r²SCAN gives a Zn atom (bonded to 4 O; 3.41 Å from the defect) at interstitial H (charge -1; as H on metal; nearest metals In at 1.8 Å, In at 1.9 Å, Zn at 2.9 Å, Zn at 3.0 Å and Zn at 3.2 Å) in amorphous In-Zn oxide (In:Zn = 1:1) (remark: such values missed their lab check; a learned potential made the glass; usually not the lowest form at this charge) a ⁶⁷Zn quadrupolar coupling constant C_Q of 23.4 MHz and an EFG asymmetry parameter η of 0.50. r²SCAN with semicore states predicts that a Zn atom (bonded to 4 O at 1.93 to 2.02 Å) in non-crystalline In-Zn oxide of metal composition In:Zn = 1:5 (defect-free, quenched sample 3) (remark: such values missed their lab check; a learned potential made the glass) has a ⁶⁷Zn quadrupolar coupling constant C_Q of -15.4 MHz. r²SCAN predicts that a Zn atom (bonded to 4 O; 2.82 Å from the defect) at interstitial H (charge +1; as a hydroxyl; nearest metals Zn at 2.6 Å, In at 2.6 Å, Ga at 2.6 Å, In at 2.7 Å and Zn at 2.8 Å) in amorphous form of InGaZnO₄ (remark: such values missed their lab check; a learned potential made the glass; includes a lasting rearrangement of the glass) has a ⁶⁷Zn quadrupolar coupling constant C_Q of 23.9 MHz and an EFG asymmetry parameter η of 0.47. LAK on r²SCAN geometries gives a Zn atom (neighbours O at 1.86, 1.90 and 1.99 Å; nearest metal Zn at 2.85 Å; 2.22 Å from the defect) at an O vacancy (charge +2; the missing O was bonded to 1 Ga and 3 Zn; nearest metals Zn at 2.2 Å, Zn at 2.4 Å, Zn at 2.8 Å, Ga at 2.9 Å and Ga at 3.1 Å) in non-crystalline Ga-Zn oxide of metal composition Ga:Zn = 1:5 (remark: such values missed their lab check; a learned potential made the glass; includes a lasting rearrangement of the glass) a ⁶⁷Zn quadrupolar coupling constant C_Q of 48.5 MHz and an EFG asymmetry parameter η of 0.62. HSE06 on r²SCAN geometries predicts that a Zn atom (bonded to 4 O; 3.92 Å from the defect) at an O vacancy with one H 4.2 Å away (charge -1; as H on metal; the missing O was bonded to 1 Ga and 3 Zn; the metals nearest to the vacant site are Zn at 1.4 Å, Zn at 1.4 Å, Zn at 1.6 Å, Zn at 3.4 Å and Zn at 3.4 Å) in amorphous In-Ga-Zn oxide (In:Ga:Zn = 1:3:6) (remark: such values missed their lab check; a learned potential made the glass; metals trap two of the electrons, and in HSE06 such forms are almost never as stable as charge +1) has a ⁶⁷Zn quadrupolar coupling constant C_Q of -19.6 MHz. HSE06 on r²SCAN geometries predicts that a Zn atom (bonded to 4 O and 1 H; to 4 O without the defect; 1.79 Å from the defect) at interstitial H (charge -1; as H on metal; nearest metals Zn at 1.7 Å, Zn at 1.8 Å, Zn at 2.3 Å, Zn at 2.4 Å and Zn at 2.7 Å) in non-crystalline Ga-Zn oxide of metal composition Ga:Zn = 1:1 (remark: such values missed their lab check; a learned potential made the glass; usually not the lowest form at this charge; includes a lasting rearrangement of the glass) has a ⁶⁷Zn quadrupolar coupling constant C_Q of 15.7 MHz. LAK on r²SCAN geometries gives a Zn atom (bonded to 4 O; 2.24 Å from the defect) at an O vacancy (charge +2; the missing O was bonded to 1 In, 2 Ga and 1 Zn; nearest metals Zn at 2.2 Å, Ga at 2.3 Å, Ga at 2.3 Å, In at 2.5 Å and Ga at 3.3 Å) in amorphous phase of In-Ga-Zn-O with 2:3:1 cation stoichiometry (remark: such values missed their lab check; a learned potential made the glass; includes a lasting rearrangement of the glass) a ⁶⁷Zn quadrupolar coupling constant C_Q of 25.4 MHz. r²SCAN gives a Zn atom (bonded to 4 O; 3.26 Å from the defect) at an O vacancy (charge 0; the missing O was bonded to 3 Ga; nearest metals Ga at 1.5 Å, Ga at 1.5 Å, Ga at 2.0 Å, Ga at 3.2 Å and Zn at 3.3 Å) in non-crystalline Ga-Zn oxide of metal composition Ga:Zn = 5:1 (remark: such values missed their lab check; a learned potential made the glass) a ⁶⁷Zn quadrupolar coupling constant C_Q of -16.5 MHz and an EFG asymmetry parameter η of 0.20. HSE06 on r²SCAN geometries predicts that a Zn atom (bonded to 4 O; 3.44 Å from the defect) at an O vacancy with one H 3.9 Å away (charge -1; as H on metal; the missing O was bonded to 1 Ga and 3 Zn; the metals nearest to the vacant site are Zn at 1.5 Å, Zn at 1.6 Å, Zn at 1.8 Å, Zn at 2.0 Å and Zn at 3.3 Å) in non-crystalline Ga-Zn oxide of metal composition Ga:Zn = 1:2 (remark: such values missed their lab check; a learned potential made the glass; metals trap two of the electrons, and in HSE06 such forms are almost never as stable as charge +1; the sign means little, as η is near 1) has a ⁶⁷Zn quadrupolar coupling constant C_Q of 10.0 MHz. r²SCAN gives a Zn atom (bonded to 4 O; 3.85 Å from the defect) at an O vacancy holding two H (charge +2; as one H on metal and a hydroxyl; the missing O was bonded to 2 Ga and 2 Zn; nearest metals Ga at 1.9 Å, Zn at 1.9 Å, Ga at 2.4 Å, Zn at 2.5 Å and Zn at 3.3 Å) in amorphous Ga-Zn oxide (Ga:Zn = 2:1) (remark: such values missed their lab check; a learned potential made the glass) a ⁶⁷Zn quadrupolar coupling constant C_Q of 26.0 MHz and an EFG asymmetry parameter η of 0.75. r²SCAN predicts that a Zn atom (bonded to 4 O; 3.72 Å from the defect) at interstitial H (charge -1; as a hydroxyl; nearest metals Zn at 2.1 Å, Zn at 2.3 Å, Zn at 2.4 Å, In at 2.5 Å and In at 2.7 Å) in amorphous In-Ga-Zn oxide (In:Ga:Zn = 2:1:3) (remark: such values missed their lab check; a learned potential made the glass; the structure isn't a minimum in HSE06; metals trap two of the electrons, and in HSE06 such forms are almost never as stable as charge +1; includes a lasting rearrangement of the glass) has a ⁶⁷Zn quadrupolar coupling constant C_Q of 15.8 MHz and an EFG asymmetry parameter η of 0.79. HSE06 on r²SCAN geometries predicts that a Zn atom (bonded to 4 O; 2.15 Å from the defect) at an O vacancy (charge +2; the missing O was bonded to 5 Zn; nearest metals Zn at 2.0 Å, Zn at 2.1 Å, Zn at 2.1 Å, Zn at 2.5 Å and Zn at 2.5 Å) in non-crystalline In-Zn oxide of metal composition In:Zn = 1:2 (remark: such values missed their lab check; a learned potential made the glass; includes a lasting rearrangement of the glass) has a ⁶⁷Zn quadrupolar coupling constant C_Q of 23.0 MHz. LAK on r²SCAN geometries predicts that a Zn atom (bonded to 4 O at 1.90 to 2.05 Å) in amorphous phase of In-Ga-Zn-O with 1:1:4 cation stoichiometry (defect-free, quenched sample 6) (remark: such values missed their lab check; a learned potential made the glass) has a ⁶⁷Zn quadrupolar coupling constant C_Q of -24.2 MHz. LAK on r²SCAN geometries predicts that a Zn atom (bonded to 4 O; 2.25 Å from the defect) at an O vacancy with one H 3.4 Å away (charge -1; as H on metal; the missing O was bonded to 2 In, 1 Ga and 1 Zn; the metals nearest to the vacant site are In at 1.9 Å, In at 1.9 Å, In at 2.5 Å, Zn at 2.5 Å and Ga at 3.3 Å) in amorphous In-Ga-Zn oxide (In:Ga:Zn = 3:1:1) (remark: such values missed their lab check; a learned potential made the glass; metals trap two of the electrons, and in HSE06 such forms are almost never as stable as charge +1) has a ⁶⁷Zn quadrupolar coupling constant C_Q of -18.3 MHz. r²SCAN gives a Zn atom (bonded to 5 O; 2.79 Å from the defect) at an O vacancy (charge +2; the missing O was bonded to 1 In, 1 Ga and 2 Zn; nearest metals Ga at 2.1 Å, Zn at 2.4 Å, In at 2.6 Å, Zn at 2.8 Å and In at 3.1 Å) in amorphous phase of In-Ga-Zn-O with 2:1:2 cation stoichiometry (remark: such values missed their lab check; a learned potential made the glass; includes a lasting rearrangement of the glass) a ⁶⁷Zn quadrupolar coupling constant C_Q of 25.9 MHz and an EFG asymmetry parameter η of 0.27. LAK on r²SCAN geometries predicts that a Zn atom (bonded to 5 O at 1.92 to 2.27 Å) in non-crystalline In-Zn oxide of metal composition In:Zn = 2:1 (defect-free, quenched sample 4) (remark: such values missed their lab check; a learned potential made the glass) has a ⁶⁷Zn quadrupolar coupling constant C_Q of -25.4 MHz. LAK on r²SCAN geometries gives a Zn atom (bonded to 5 O; to 4 O without the defect; 2.87 Å from the defect) at interstitial H (charge +1; as a hydroxyl; nearest metals Ga at 2.4 Å, Ga at 2.5 Å, Zn at 2.9 Å, In at 3.1 Å and Ga at 3.2 Å) in amorphous phase of In-Ga-Zn-O with 1:2:1 cation stoichiometry (remark: such values missed their lab check; a learned potential made the glass) a ⁶⁷Zn quadrupolar coupling constant C_Q of 16.2 MHz. LAK on r²SCAN geometries predicts that a Zn atom (neighbours O at 1.97, 2.00, 2.04, 2.11 and 2.13 Å; nearest metal In at 3.10 Å; 2.47 Å from the defect) at interstitial H (charge +1; as a hydroxyl; nearest metals Zn at 2.3 Å, Zn at 2.5 Å, Zn at 2.8 Å, Ga at 3.1 Å and Zn at 3.1 Å) in amorphous phase of In-Ga-Zn-O with 3:1:2 cation stoichiometry (remark: such values missed their lab check; a learned potential made the glass) has a ⁶⁷Zn quadrupolar coupling constant C_Q of 23.2 MHz and an EFG asymmetry parameter η of 0.50. r²SCAN gives a Zn atom (bonded to 4 O; 3.63 Å from the defect) at interstitial H (charge +1; as a hydroxyl; nearest metals Zn at 2.4 Å, Zn at 2.5 Å, In at 2.6 Å, In at 2.9 Å and Zn at 2.9 Å) in amorphous In-Zn oxide (In:Zn = 1:3) (remark: such values missed their lab check; a learned potential made the glass; includes a lasting rearrangement of the glass) a ⁶⁷Zn quadrupolar coupling constant C_Q of 17.3 MHz and an EFG asymmetry parameter η of 0.67. r²SCAN with semicore states gives a Zn atom (bonded to 4 O at 1.92 to 2.00 Å) in amorphous phase of In-Ga-Zn-O with 1:4:1 cation stoichiometry (defect-free, quenched sample 5) (remark: such values missed their lab check; a learned potential made the glass) a ⁶⁷Zn quadrupolar coupling constant C_Q of 13.4 MHz. r²SCAN gives a Zn atom (bonded to 4 O; 3.52 Å from the defect) at an O vacancy with one H 2.1 Å away (charge -1; as H on metal; the missing O was bonded to 2 In and 2 Zn; the metals nearest to the vacant site are In at 1.4 Å, Zn at 2.2 Å, Zn at 2.6 Å, Zn at 2.7 Å and In at 2.7 Å) in amorphous phase of In-Ga-Zn-O with 5:1:6 cation stoichiometry (remark: such values missed their lab check; a learned potential made the glass; the structure isn't a minimum in HSE06; it may ionize in a larger cell; metals trap two of the electrons, and in HSE06 such forms are almost never as stable as charge +1) a ⁶⁷Zn quadrupolar coupling constant C_Q of 12.7 MHz and an EFG asymmetry parameter η of 0.60. LAK on r²SCAN geometries predicts that a Zn atom (bonded to 4 O and 1 H; to 4 O without the defect; 1.87 Å from the defect) at an O vacancy holding two H (charge +2; as one H on metal and a hydroxyl; the missing O was bonded to 2 Ga and 1 Zn; nearest metals Ga at 1.8 Å, Zn at 1.9 Å, Ga at 2.8 Å, Ga at 3.2 Å and In at 3.5 Å) in amorphous In-Ga-Zn oxide (In:Ga:Zn = 10:1:1) (remark: such values missed their lab check; a learned potential made the glass) has a ⁶⁷Zn quadrupolar coupling constant C_Q of 5.8 MHz. LAK on r²SCAN geometries gives a Zn atom (bonded to 5 O at 1.98 to 2.22 Å) in amorphous phase of In-Ga-Zn-O with 3:2:1 cation stoichiometry (defect-free, quenched sample 6) (remark: such values missed their lab check; a learned potential made the glass) a ⁶⁷Zn quadrupolar coupling constant C_Q of -8.4 MHz.